First-principles data

Ni3In2Se2 (space group R-3m, #166) (under biaxial strain of -0.75% in the (11-20) plane) was studied in r2SCAN+rVV10, where its volume equals 17 Å³ per atom. Within SevenNet-0 (machine-learned potential), Hf2GaC (space group P63/mmc, #194) is found to have a Voigt–Reuss–Hill shear modulus of 50.45 GPa, a Hill-averaged Young's modulus of 133.2 GPa, a stiffness matrix element C11 of 195.5 GPa, a stiffness matrix element C12 of 77.93 GPa, a stiffness matrix element C13 of 96.00 GPa and a stiffness matrix element C33 of 176.8 GPa.